{"formula": "cubic OPt3Zr", "sg": "Pm-3m", "xc": "MACE-MPA-0 (machine-learned potential)", "shear modulus (Hill average) [GPa]": 42.66, "Young's modulus (Hill average) [GPa]": 120.6, "elastic constant C11 [GPa]": 317.6, "elastic constant C12 [GPa]": 190.2, "elastic constant C44 [GPa]": 32.44, "Poisson's ratio (Hill average)": 0.414}
{"formula": "Mg3Rh4Ga", "sg": "P4/mmm", "xc": "r2SCAN", "shear modulus (Hill average) [GPa]": 76.11, "Young's modulus (Hill average) [GPa]": 194.1, "elastic constant C11 [GPa]": 237.3, "elastic constant C12 [GPa]": 104.4, "elastic constant C13 [GPa]": 98.54, "elastic constant C33 [GPa]": 217.8}
{"formula": "monoclinic AsN3O2Si4", "sg": "Cc", "case": "P1 configuration, 31% heteroatomic pairs", "xc": "MACE-MPA-0 (machine-learned potential)", "shear modulus (Hill average) [GPa]": 58.99, "Young's modulus (Hill average) [GPa]": 148.3, "highest zone-centre vibration of the computed cell [cm⁻¹]": 920.8, "energy relative to the P1 order with 54% unlike pairs [meV/atom]": -56.90, "Poisson's ratio (Hill average)": 0.257, "longitudinal speed of sound in a polycrystal [km/s]": 7.608}
{"formula": "orthorhombic Co13Rh3", "sg": "Cmm2", "xc": "SevenNet-0 (machine-learned potential)", "shear modulus (Hill average) [GPa]": 59.87, "Young's modulus (Hill average) [GPa]": 164.1, "Poisson's ratio (Hill average)": 0.371, "longitudinal speed of sound in a polycrystal [km/s]": 5.456, "transverse speed of sound in a polycrystal [km/s]": 2.473, "elastic Debye temperature [K]": 368.9}
{"formula": "Mn2GeBr6", "sg": "C2/m", "xc": "rVV10", "shear modulus (Hill average) [GPa]": 10.33, "Young's modulus (Hill average) [GPa]": 26.90, "largest spin moment on one atom [μB]": 4.516, "Poisson's ratio (Hill average)": 0.302}
{"formula": "tetragonal GaTe2Tl", "sg": "I4/mcm", "xc": "PBEsol", "shear modulus (Hill average) [GPa]": 16.47, "Young's modulus (Hill average) [GPa]": 41.48, "elastic constant C11 [GPa]": 42.62, "elastic constant C12 [GPa]": 19.05, "elastic constant C13 [GPa]": 17.56, "elastic constant C33 [GPa]": 69.89}
{"formula": "ZrNbSi2P2", "sg": "P4mm", "xc": "PET-OMAD-S (machine-learned potential)", "shear modulus (Hill average) [GPa]": 90.75, "Young's modulus (Hill average) [GPa]": 224.9, "elastic constant C11 [GPa]": 251.5, "elastic constant C12 [GPa]": 89.57, "elastic constant C13 [GPa]": 77.86, "elastic constant C33 [GPa]": 301.6}
{"formula": "trigonal Al6CoRhW4", "sg": "P-3m1", "xc": "PET-OMat-S (machine-learned potential)", "shear modulus (Hill average) [GPa]": 122.0, "Young's modulus (Hill average) [GPa]": 300.5, "elastic constant C11 [GPa]": 339.9, "elastic constant C12 [GPa]": 79.80, "elastic constant C13 [GPa]": 111.2, "elastic constant C33 [GPa]": 406.1}